DFT results

formula, space group, theory, total magnetic moment per atom [μ_B/atom]
triclinic Al₆O₁₂W, No. 1, HSE, 0.0